r2SCAN meta-GGA predicts that a neutral missing Sn atom (site 6 of 6) in Sn$_6$Ge$_5$Si (P3m1) (36-atom supercell) has an average outward displacement of the defect's nearest neighbors of -0.557 Å and a largest displacement of a host atom of 0.616 Å.
r2SCAN meta-GGA gives a neutral Se vacancy in Rb5RhSeO2 (P4/mmm) (36-atom cell) an average outward displacement of the defect's nearest neighbors of 0.125 Å and a largest displacement of a host atom of 0.152 Å.
r2SCAN meta-GGA predicts that a neutral missing Ta atom in TaNbRu$_4$Co$_2$ (P4/mmm) (32-atom supercell) has an average outward displacement of the defect's nearest neighbors of -0.087 Å and a largest displacement of a host atom of 0.117 Å.
r2SCAN meta-GGA gives a neutral missing P atom in BeGePAs (I2$_1$2$_1$2$_1$) (64-atom supercell) an average outward displacement of the defect's nearest neighbors of 0.068 Å and a largest displacement of a host atom of 0.403 Å.
r2SCAN meta-GGA gives a neutral Ta-on-W antisite in HfTaW$_2$Si$_2$ (Fmm2) (36-atom supercell) an average outward displacement of the defect's nearest neighbors of 0.011 Å and a largest displacement of a host atom of 0.070 Å.
r2SCAN meta-GGA gives a neutral Hf-on-Zn antisite (site 2 of 2) in Hf$_4$CuZn$_3$ (P4/mmm) (32-atom supercell) an average outward displacement of the defect's nearest neighbors of 0.048 Å and a largest displacement of a host atom of 0.198 Å.
r2SCAN meta-GGA predicts that a neutral Ta vacancy in TaFe2Al (P4/mmm) (32-atom cell) has an average outward displacement of the defect's nearest neighbors of -0.026 Å and a largest displacement of a host atom of 0.115 Å.
GGA-PBEsol gives a neutral missing Fe atom (site 1 of 3) in LaY$_2$Fe$_9$ (R$\bar{3}$m) (36-atom supercell) an average outward displacement of the defect's nearest neighbors of 0.071 Å and a largest displacement of a host atom of 0.095 Å.
r2SCAN meta-GGA predicts that a neutral S-on-Na antisite in Na$_2$NbVS$_4$ (P$\bar{6}$m2) (32-atom supercell) (remark: doubtful) has an average outward displacement of the defect's nearest neighbors of 0.105 Å and a largest displacement of a host atom of 0.413 Å.
r2SCAN meta-GGA gives a neutral missing Cr atom in ZrTaCr$_2$O$_8$ (Cmmm) (24-atom supercell) an average outward displacement of the defect's nearest neighbors of 0.256 Å and a largest displacement of a host atom of 0.446 Å.
r2SCAN meta-GGA gives a neutral P-on-Ga antisite in GaAlPSb (P$\bar{4}$m2) (32-atom supercell) an average outward displacement of the defect's nearest neighbors of 0.036 Å and a largest displacement of a host atom of 0.107 Å.
r2SCAN meta-GGA predicts that a neutral Zr-on-In antisite in Zr$_3$InN$_2$ (P6$_3$/mmc) (36-atom supercell) has an average outward displacement of the defect's nearest neighbors of 0.004 Å and a largest displacement of a host atom of 0.029 Å.
r2SCAN meta-GGA gives a neutral In-on-As antisite in In$_2$PAs (P3m1) (36-atom supercell) an average outward displacement of the defect's nearest neighbors of 0.227 Å and a largest displacement of a host atom of 0.232 Å.
r2SCAN meta-GGA predicts that a neutral Na-on-As antisite (next to 4 Li and 2 Na) in Cs$_2$NaLi$_3$As$_2$ (Pm) (32-atom supercell) has an average outward displacement of the defect's nearest neighbors of 0.142 Å and a largest displacement of a host atom of 0.668 Å.
r2SCAN meta-GGA gives a neutral missing Hf atom in HfIrIn (P$\bar{6}$2m) (27-atom supercell) an average outward displacement of the defect's nearest neighbors of -0.020 Å and a largest displacement of a host atom of 0.244 Å.
r2SCAN meta-GGA gives a neutral missing Cu atom in MoCuAl$_2$ (P4/mmm) (32-atom supercell) an average outward displacement of the defect's nearest neighbors of -0.004 Å and a largest displacement of a host atom of 0.019 Å.
HSE06 hybrid DFT gives a neutral Sc vacancy in ScAl4N5 (I-4m2) (50-atom cell) an average outward displacement of the defect's nearest neighbors of 0.118 Å and a largest displacement of a host atom of 0.157 Å.
r2SCAN meta-GGA gives a neutral C-on-Si antisite (site 5 of 12) in Si6C (R3m) (42-atom cell) an average outward displacement of the defect's nearest neighbors of -0.318 Å and a largest displacement of a host atom of 0.336 Å.
r2SCAN meta-GGA predicts that a neutral Ge-on-Ag antisite (site 1 of 2) in Ag$_2$GaGeTe$_4$ (I$\bar{4}$) (32-atom supercell) has an average outward displacement of the defect's nearest neighbors of 0.061 Å and a largest displacement of a host atom of 0.182 Å.
r2SCAN meta-GGA predicts that a neutral missing Ni atom in Ni$_2$Sn$_3$ (P6$_3$/mmc) (30-atom supercell) has an average outward displacement of the defect's nearest neighbors of -0.021 Å and a largest displacement of a host atom of 0.059 Å.
r2SCAN meta-GGA predicts that a neutral missing Al atom (3-fold site) in NiAg$_2$Al$_3$ (P$\bar{6}$m2) (24-atom supercell) has an average outward displacement of the defect's nearest neighbors of 0.002 Å and a largest displacement of a host atom of 0.044 Å.
r2SCAN meta-GGA predicts that a neutral missing Rh atom in Fe$_2$Ir$_9$Rh (P4/mmm) (48-atom supercell) has an average outward displacement of the defect's nearest neighbors of -0.041 Å and a largest displacement of a host atom of 0.046 Å.
r2SCAN meta-GGA gives a neutral Al-on-Ag antisite (5-fold site) in Sr$_2$AuAg$_3$Al$_4$ (P$\bar{4}$m2) (30-atom supercell) an average outward displacement of the defect's nearest neighbors of -0.010 Å and a largest displacement of a host atom of 0.144 Å.
r2SCAN meta-GGA predicts that a neutral missing Ti atom (8-fold site) in Ti$_2$Ni$_2$Cu$_2$InAl (P$\bar{4}$m2) (32-atom supercell) has an average outward displacement of the defect's nearest neighbors of -0.404 Å and a largest displacement of a host atom of 0.894 Å.
r2SCAN meta-GGA gives a neutral missing Zr atom in ZrTa$_2$ (Fd$\bar{3}$m) (24-atom supercell) an average outward displacement of the defect's nearest neighbors of 0.109 Å and a largest displacement of a host atom of 0.148 Å.
r2SCAN meta-GGA predicts that a neutral Ag vacancy in Sc3AgIn2 (P4/mmm) (24-atom cell) has an average outward displacement of the defect's nearest neighbors of -0.080 Å and a largest displacement of a host atom of 0.082 Å.
r2SCAN meta-GGA gives a neutral missing Si atom in inverse Heusler Fe$_2$CoSi (32-atom supercell) an average outward displacement of the defect's nearest neighbors of -0.059 Å and a largest displacement of a host atom of 0.131 Å.
r2SCAN meta-GGA gives a neutral missing Y atom in YZrSb (I4/mmm) (30-atom supercell) an average outward displacement of the defect's nearest neighbors of -0.019 Å and a largest displacement of a host atom of 0.046 Å.
r2SCAN meta-GGA predicts that a neutral missing F atom in NiO$_2$F (C222$_1$) (32-atom supercell) has an average outward displacement of the defect's nearest neighbors of 0.006 Å and a largest displacement of a host atom of 0.234 Å.
r2SCAN meta-GGA gives a neutral missing Ge atom (next to 2 Ge and 2 Sn) in SnGe$_3$ (Cmcm) (32-atom supercell) an average outward displacement of the defect's nearest neighbors of -0.326 Å and a largest displacement of a host atom of 0.452 Å.
r2SCAN meta-GGA gives a neutral La-on-Fe antisite in La2FeAlO6 (R-3) (40-atom cell) (remark: not the ground state) an average outward displacement of the defect's nearest neighbors of 0.227 Å and a largest displacement of a host atom of 0.321 Å.
r2SCAN meta-GGA gives a neutral Zn-on-Pd antisite in Zr$_2$PdZn$_2$ (P4/mbm) (30-atom supercell) an average outward displacement of the defect's nearest neighbors of 0.005 Å and a largest displacement of a host atom of 0.156 Å.